DFT (r2SCAN) run on PtRh₂Ru(110) slab [P4mm], film 7.6 angstroms in thickness finished: WF = 5.22 eV
r2SCAN+rVV10 run on CoRuHfSc(110) slab [F4̄3m], film 6.7 angstroms in thickness finished: WF = 4.33 eV
DFT-PBEsol run on CoAl12 [Im-3], (001) surface, 7.4 Å film finished: WF = 4.06 eV
DFT (r2SCAN) run on OsAcRb₂O₆(110) slab [Fm3̄m], film 9.2 angstroms in thickness finished: WF = 3.49 eV
DFT (LDA) run on MoTaS₂Te₂ [Pm], two-dimensional (2D) nanosheet, 3 layers thick (remark: doubtful) finished: WF = 5.08 eV
DFT (LDA) run on Al₅Ni(101̄0) slab [P3̄m1], film 4.9 angstroms in thickness finished: WF = 4.23 eV
hybrid DFT (HSE06) run on Ni₂LaSi₂(100) slab [P4/nmm], film 8.1 angstroms in thickness finished: WF = 3.84 eV
hybrid DFT (HSE06) run on V4W5 [C2/m], (001) surface, 13.0 Å film finished: WF = 3.44 eV
hybrid DFT (HSE06) run on CoYSb₂(100) slab [P4/nmm], film 8.5 angstroms in thickness (remark: doubtful) finished: WF = 3.84 eV
r2SCAN+SOC run on Mg₂Ge(101̄0) slab [P6̄2m], film 12.3 angstroms in thickness finished: WF = 3.59 eV
DFT (r2SCAN) run on NbSe₅, two-dimensional (2D) nanosheet (remark: doubtful) finished: WF = 4.37 eV
DFT (LDA) run on CdV₂Br₆, neutral bromine vacancy (next to 1 Cd and 2 V) in a sheet, calculated in a cell of 27 atoms (remark: not the ground state; doubtful) finished: WF = 5.14 eV
vdW-DF2 run on Ba3Mg2Zn [P4/mmm], (101) surface, 11.7 Å film finished: WF = 2.96 eV
r2SCAN+rVV10 run on RhZrMg(001) slab [Pnma], film 8.2 angstroms in thickness finished: WF = 3.51 eV
MVS run on CoLaSi₃(100) slab [I4mm], film 8.3 angstroms in thickness finished: WF = 3.88 eV
DFT-PBEsol run on Hf₃N(112̄0) slab [P6₃22], film 11.0 angstroms in thickness finished: WF = 3.40 eV
hybrid DFT (HSE06) run on GaCoZr₄(101) slab [P4/mcc], film 8.3 angstroms in thickness finished: WF = 3.58 eV
r2SCAN+SOC run on Cu₂LaSrAs₂(112̄0) slab [P3̄m1], film 6.2 angstroms in thickness finished: WF = 3.11 eV
rSCAN run on C40 CrSi2 [P6222], (0001) surface, 12.6 Å film finished: WF = 4.24 eV; vs experiment: CrSi2 (P6222): work function = 3.78 eV
rev-vdW-DF2 run on Be₄B(100) slab [P4/nmm], film 6.7 angstroms in thickness finished: WF = 4.85 eV
vdW-DF-cx run on SnNiCuAg(010) slab [Ama2], film 8.9 angstroms in thickness finished: WF = 4.50 eV
HISS run on AlV₂C, (112̄0) thin film, slab thickness of about 7 Å, indexed in the ordered cell, Al atoms nearest the surface replaced with Si finished: WF = 3.75 eV
DFT-PBEsol run on TiCoGa2 [Cmcm], (001) surface, 12.3 Å film finished: WF = 4.34 eV
r2SCAN+D3(BJ)-ATM run on BaAs₃(010) slab [P2₁/c], film 11.7 angstroms in thickness finished: WF = 3.97 eV
DFT (LDA) run on In₃CuAu₂Y₂Ca(110) slab [Amm2], film 3.6 angstroms in thickness finished: WF = 2.93 eV
DFT (LDA) run on HfPdNiAl [P-6m2], (11-20) surface, 4.1 Å film finished: WF = 4.39 eV
HSEsol run on PdGa3Sn [P21/m], (010) surface, 5.8 Å film finished: WF = 4.49 eV
DFT-PBEsol run on Ba2SrZn2Ga2 [R-3m], (11-20) surface, 4.5 Å film finished: WF = 2.69 eV
DFT-PBEsol run on Mn3Ge2 [R-3m], (10-11) surface, 16.8 Å film (remark: doubtful) finished: WF = 4.67 eV
hybrid DFT (HSE06) run on SnTa, (001) thin film, thickness ≈ 11 Å, Ga substituted for the outermost Sn finished: WF = 4.11 eV
hybrid DFT (HSE06) run on Sn₂Zn₂Eu(100) slab [P4/nmm], film 6.8 angstroms in thickness finished: WF = 4.21 eV
hybrid DFT (HSE06) run on La₂Ca₄As₃O₂(101) slab [I4/mmm], film 13.3 angstroms in thickness finished: WF = 2.28 eV